Computed values

gaseous 1-isopropylcyclopentadiene (iPrCpH), C atom (bonded to H and 2 C; C-C 1.35 to 1.50 Å), isolated gas-phase molecule by r2SCAN ΔSCF on r2SCAN+rVV10 geometries -> C 1s ionization potential (IP, relative to vacuum, aligned to one experimental line) 289.63 eV, C 1s BE shift from C with 4 bonded H neighbors in CH4 vapor -1.21 eV, initial-state contribution to the C 1s core-level shift relative to C bonded to 4 H in gas-phase CH4 0.35 eV, final-state component ΔE_final of the C 1s shift from C bonded to 4 H in CH4 gas -1.56 eV
pristine Cu(111), C atom (bonded to 3 H and N; one of 4 alike) of intact adsorbed SiMe2(NMe2)2, surface coverage 1.14 nm⁻² by r2SCAN ΔSCF on r2SCAN+rVV10 geometries (remark: its lab check passed, but had no case like this; the hole is probably overscreened in this small cell) -> binding energy Eb of the carbon 1s level with respect to the Fermi energy after calibration to one experimental line 285.91 eV